compound  space group  experimental value  functional  result
TaK2Br6  P2_1/c  -  r2SCAN+rVV10  density ρ 4.38 g/cm3; energy above the convex hull of competing phases 2 meV/atom; cohesion energy 3.59 eV atom⁻¹
Mn3K2Br2Cl6  R-3m  -  r2SCAN+U+rVV10  density ρ 2.88 g/cm3; energy above the convex hull of competing phases 22 meV/atom
Ga3Co2Mn2  I4/mmm  -  r2SCAN meta-GGA  density ρ 8.10 g/cm3; cohesion energy 3.65 eV atom⁻¹; electronic DOS g(EF) 0.44 per eV per atom
Hg2PBrCl  C2/m  -  r2SCAN meta-GGA  density ρ 7.26 g/cm3; energy above the convex hull of competing phases 5 meV/atom; cohesion energy 1.89 eV atom⁻¹
Sn2LuTlS4  Cmmm  -  r2SCAN+rVV10  density ρ 6.33 g/cm3; cohesion energy 4.31 eV atom⁻¹; electronic DOS g(EF) 0.005 per eV per atom
BAsO3  P1  -  r2SCAN meta-GGA  density ρ 1.91 g/cm3; energy above the convex hull of competing phases 32 meV/atom
NiAs-type MgTe  P63/mmc  MgTe (wurtzite, P63mc): density = 3.85 g/cm³  HSE06 hybrid DFT  density ρ 4.60 g/cm3; energy above the convex hull of competing phases 325 meV/atom
spinel Ti2MgS4  Fd-3m  -  DFT (PBE)  density ρ 2.97 g/cm3; energy above the convex hull of competing phases 91 meV/atom; cohesion energy 4.82 eV atom⁻¹; electronic DOS g(EF) 0.70 per eV per atom